Crystal  Symmetry  Case  Functional  RPA energy release (−ΔE) for the O2 uptake reaction [eV per molecule]
Li2SrC3  I4/mmm  reaction: uptake_O2  the RPA on a reaction (on r2SCAN's orbitals)  11.10